Computed values

DFT (PBEsol) run on Cu5Ge (space group R32), +2.4% (0001) biaxial strain finished: electronic DOS in a window of about ±0.2 eV centered on the Fermi energy = 0.308 states/eV per atom, energy difference ΔE with respect to the unstrained lattice = 11.03 meV/atom, average in-plane stress (tensile positive) = 5.747 GPa